Compound  Space group  Case  measured  Theory  Remark  Result
ordered PbS0.25Se0.75  Pmmm, no. 47  -  -  WC  doubtful: the gap is so narrow that the bands may be inverted  hole effective mass m_h* harmonically averaged over directions 0.105 mₑ
Co6N  P-31m, no. 162  -  -  MACE-MPA-0 (machine-learned potential)  -  compression modulus 181 GPa
Li2MgTiSe4  I-4  -  -  HSE06 hybrid DFT  without LO-TO splitting  maximum zone-center phonon frequency (no LO-TO splitting) 351 cm⁻¹
TaS2  R-3m, no. 166  -1.6% biaxial strain in the (0001) plane  -  DFT-LDA  -  DOS near E_F (about ±0.2 eV) 0.438 states/eV per atom; Fermi-surface average of v_F 5.810 10⁵ m/s; E_strain 6.672 meV/atom; average in-plane normal stress (+ tensile, − compressive) -3.579 GPa
Zn2In3AlO8  R-3m  -  -  PET-OMAD-S (machine-learned potential)  -  Voigt–Reuss–Hill shear modulus 64.03 GPa; VRH-averaged elastic modulus E 168.5 GPa; elastic stiffness c11 244.0 GPa; elastic stiffness c12 116.2 GPa; elastic stiffness c13 96.41 GPa; elastic stiffness c33 266.7 GPa
Ga2S2Te  Cc, no. 9  +1.5% uniaxial strain along [100]  -  HSE06 hybrid DFT  -  calculated E_g (direct) 2.679 eV; E_strain 0.818 meV/atom; uniaxial stress (tension positive) 0.652 GPa
Fe3Ga  Immm, no. 71  -  -  HSE06 hybrid DFT  -  calculated energy band gap 0.00 eV
YTlGeBr6  P312, no. 149  -  -  SOGGA11-X  -  calculated E_g (direct) 5.910 eV
KPN2  Fd-3m, no. 227  -  -  TASK  -  electron effective mass m* 0.44 mₑ
ordered Mg0.25Cd0.25Zn0.5O  Amm2, no. 38  -  -  DFT (PBEsol)  -  hole effective mass m_h* harmonically averaged over directions 0.484 mₑ; Voigt–Reuss–Hill shear modulus 27.36 GPa; VRH-averaged elastic modulus E 75.98 GPa; Poisson's ratio (Hill) 0.389; v_L (polycrystal) 5.403 km s⁻¹
HfTi2Al4  I4/mmm, no. 139  -  -  optB88-vdW  -  DOS near E_F (about ±0.2 eV) 0.758 states/eV per atom
Hf2SnSSe5  P3m1, no. 156  +2.4% uniaxial strain along [11-20], other dimensions held  -  rVV10  -  calculated E_g (direct) 0.927 eV
AgInSnO4  I-4  -  -  rVV10  -  volume 18.7 A^3/atom
Mg3V2O8  Cmce, no. 64  -  static permittivity 9.4 (ceramic, microwave frequency)  r2SCAN meta-GGA  -  ε_s 9.0
YHSe2  Pmn21, no. 31  -  -  r²SCAN+rVV10  -  E_f -1.37 eV/atom
Ca7MgSi4  P-43m, no. 215  -  -  PET-OMAD-S (machine-learned potential)  -  volume 28.6 A^3/atom